DFT results

Compound; Space group; Case; Theory; Remark; Result
KLaSn₂O₆; P4/mmm; -; PBE+D3(BJ); doubtful: it includes the strain energy of another functional's geometry; ΔHf -2.04 eV atom⁻¹
Zn2SSe; P3m1; -1.6% biaxial strain in the (0001) plane; PET-OMat-S (machine-learned potential); -; average volume per atom 21.4 Å³/atom
GeSe; -; 2D slab, in-plane εxx = εyy = -0.8%; PW91; -; ionization potential (IP) 4.45 eV
HfW₂Ti₅C₈; C2/m; -; PBE; -; incompressibility 275 GPa
Ti₂HgN₂; P4mm; -; PBEsol; -; "lattice parameter a 3.881 Å; lattice parameter c 5.300 Å; density 6.745 g cm⁻³; average nearest-neighbour interatomic distance 2.053 Å; min. Hg–1NN distance 2.307 Å; maximum distance from Hg to its first-shell neighbors 2.307 Å"
TiSiO₄; C2; -; HSEsol; -; calculated minimum direct energy gap 5.416 eV
Ag3Sb; Pmm2; -; r2SCAN; -; "near-Fermi-level density of states (DOS, window half-width ≈ 0.2 eV) 0.272 states/eV per atom; mean magnitude of the group velocity on the Fermi surface 8.905 10⁵ m/s"
RbNi₄In₆; P6̄m2; same cell size and shape as RbAu₄In₆; r2SCAN; -; near-Fermi-level density of states (DOS, window half-width ≈ 0.4 eV) 0.654 states/eV per atom
CoAgAl₂; P4/mmm; +2% strain along the [001] axis, no transverse cell relaxation; LDA; -; "near-Fermi-level density of states (DOS, window half-width ≈ 0.2 eV) 0.470 states/eV per atom; mean magnitude of the group velocity on the Fermi surface 4.616 10⁵ m/s; DOS spin polarization near EF -1.66 %; largest atomic spin magnetic moment 0.338 Bohr magnetons"
FePtNi; P3m1; -; PBE; -; "lattice parameter a 2.673 Å; lattice parameter c 6.362 Å; density 13.06 g cm⁻³; average nearest-neighbour interatomic distance 2.547 Å; min. Pt–1NN distance 2.673 Å; maximum distance from Pt to its first-shell neighbors 2.706 Å"
alpha-Ga4GeO8; C2/m; at 12 GPa; HSE06@PBE; -; calculated band gap 4.45 eV
WS₃; P4̄2₁m; under 2 GPa; optB88-vdW; -; average volume per atom 27.2 Å³/atom